Computed values

Task: estimate the PBEsol result for adsorbed atomic C on the (111) surface of Ir [Fm-3m] (unreconstructed, with the B step (close-packed, with a triangular microfacet), on the vicinal (332) surface with terraces 12.5 Å wide, one C per 8.1 Å of step, with C at the step, in an fcc hollow, bonded to 2 Ir of the terrace and 1 Ir of the step's foot).
Answer: vertical position with respect to the bulk-terminated step edge (positive upward) -0.99 Å, signed horizontal distance from the ideal, unrelaxed step edge (downhill positive) 2.43 Å and shortest C-Ir interatomic distance 1.96 Å

Q: What does PBEsol give for adsorbed atomic H on the (111) surface of Rh [Fm-3m] (unreconstructed, with the B step (close-packed, with a triangular microfacet), on the vicinal (332) surface with terraces 12.3 Å wide, one H per 8.0 Å of step, with H at the step, in an fcc hollow, bonded to 1 Rh of the step's foot and 2 Rh of the terrace)?
A: The vertical position with respect to the bulk-terminated step edge (positive upward) is -1.19 Å, the signed horizontal distance from the ideal, unrelaxed step edge (downhill positive) is 2.37 Å and the shortest H-Rh interatomic distance is 1.83 Å.

Q: What does PBEsol give for adsorbed atomic I on the (111) surface of Cu [Fm-3m] (unreconstructed, with the B step (close-packed, with a triangular microfacet), on the vicinal (332) surface with terraces 11.7 Å wide, one I per 7.6 Å of step, with I at the step, in an fcc hollow, bonded to 2 Cu of the step's edge and 1 Cu of the terrace)?
A: The vertical position with respect to the bulk-terminated step edge (positive upward) is 2.08 Å, the signed horizontal distance from the ideal, unrelaxed step edge (downhill positive) is -0.49 Å and the shortest I-Cu interatomic distance is 2.57 Å.

Q: What does PBEsol give for atomic phosphorus adsorbed on the (0001) surface of Ru [P6₃/mmc] (fcc-hollow adsorption of P at the close-packed B ledge (triangular riser), binding to 2 Ru in the edge row and 1 in the terrace, line density 1/(8.1 Å), unreconstructed (01-19) vicinal face, terraces of mean width 10.5 Å bounded alternately by A and B ledges)?
A: The vertical position with respect to the bulk-terminated step edge (positive upward) is 1.68 Å, the signed horizontal distance from the ideal, unrelaxed step edge (downhill positive) is -0.77 Å and the shortest P-Ru interatomic distance is 2.32 Å.